{"formula": "As vacancy with added H near the interface of Al2O3 on GaAs(001) terminated by arsenic", "case": "0.7 Å into the GaAs from interface 1, the upper As-terminated (001) face of GaAs against Al2O3", "xc": "r²SCAN", "remark": "one site in one model; one charge is only metastable; its depth differs with its charge; the same calculation in HSE06 missed its lab check", "transition level above valence band of GaAs (+2/0) [eV]": -0.48, "transition level above valence band of GaAs (+1/0) [eV]": -1.29}